Calculations on the Si-terminated PtSi(011) surface covered by a layer of F atoms (axes b < a < c, 10.1 F atoms/nm²) with rev-vdW-DF2 (remark: this method missed its lab check on pure metals; the layer reconstructs the surface, and other reconstructions may be lower; metastable, as a structure with a displaced host atom lies lower) yield a layer adsorption energy per F atom, referenced to HF(g) minus ½ H2(g), exothermic negative of -1.23 eV. With rev-vdW-DF2, we obtain for the Si-terminated ZrSi2(021) surface covered by a layer of F atoms (axes c < a < b, 9.8 F atoms/nm²) (remark: this method missed its lab check on pure metals) a layer adsorption energy per F atom, referenced to HF(g) minus ½ H2(g), exothermic negative of -1.30 eV. Calculations on an adsorbed atomic F layer on the Rh(111) face (5.3 F/nm²) with rev-vdW-DF2 (remark: this method missed its lab check on pure metals) yield a layer adsorption energy per F atom, referenced to HF(g) minus ½ H2(g), exothermic negative of 0.08 eV.